Calculated properties

InLaPt2Al2 (P-3m1) / PBEsol / ΔE_f: -0.83 eV atom⁻¹
Ti2ZrMo2 (R-3m) / PBEsol / ΔE_f: -0.07 eV atom⁻¹
WAlO₄ (P2₁/c) / LDA (remark: doubtful: it includes the strain energy of another functional's geometry) / ΔE_f: -2.75 eV atom⁻¹
TlCuAgInCl₆ (R3) / LDA / ΔE_f: -0.93 eV atom⁻¹
ordered Mg₀.₅Cd₀.₅Se (I-42d) / HSE06 / ΔE_f: -1.09 eV atom⁻¹
Pt₅Zn (Cmmm) / LDA (remark: doubtful: it includes the strain energy of another functional's geometry) / ΔE_f: -0.22 eV atom⁻¹
Sr₃Ga₂As₄ (C2/m) / AM05 (remark: doubtful: it includes the strain energy of another functional's geometry) / ΔE_f: -0.89 eV atom⁻¹
Ge2SnTeS3 (Cm) / r2SCAN (remark: doubtful: it relaxed to a cell whose proportions differ from the given one's by over 8%) / ΔE_f: -0.21 eV atom⁻¹
Al4N3P (I-42m) / SCAN (remark: doubtful: it includes the strain energy of another functional's geometry) / ΔE_f: -1.23 eV atom⁻¹
Li₆PO₅I (F-43m) / HSE06 / ΔE_f: -2.22 eV atom⁻¹
TiRu₂CN₂ (P-3m1) / PBEsol / ΔE_f: -0.14 eV atom⁻¹
MnCoNi₂Te₈ (C2/m) / BEEF-vdW (remark: not the ground state) / ΔE_f: -0.18 eV atom⁻¹
PdTl₂F₆ (Fm-3m) / r2SCAN+SOC / ΔE_f: -1.76 eV atom⁻¹
HfTa₂Nb₂ (C2/m) / LDA / ΔE_f: 0.04 eV atom⁻¹
RhScBr₆ (C2) / rVV10 / ΔE_f: -1.36 eV atom⁻¹
VNbP₂ (P-3m1) / r2SCAN-L / ΔE_f: -0.87 eV atom⁻¹
Na₂Li₂Ca₄SbAsP₂ (Pm) / PET-MAD-S 1.6 (machine-learned potential) / ΔE_f: -1.03 eV atom⁻¹
SrAuLiSi₂ (I-4m2) / WC / ΔE_f: -0.53 eV atom⁻¹
Ba2Ca2ZnCdS6 (Amm2) / LAK (remark: doubtful: it includes the strain energy of another functional's geometry) / ΔE_f: -1.91 eV atom⁻¹
RuPtP (F-43m) / LDA / ΔE_f: -0.50 eV atom⁻¹
Ti4Ru (I4/m) / PET-MAD-S 1.6 (machine-learned potential) / ΔE_f: -0.38 eV atom⁻¹
Cs₆Ag₃AuI₂ (I4mm) / PBEsol / ΔE_f: -0.49 eV atom⁻¹
InGa3Sb2As2 (R3m) / HSE06 (remark: doubtful: it includes the strain energy of another functional's geometry) / ΔE_f: -0.31 eV atom⁻¹
KNaCdSnS₄ (I-4) / WC (remark: doubtful: it includes the strain energy of another functional's geometry) / ΔE_f: -0.84 eV atom⁻¹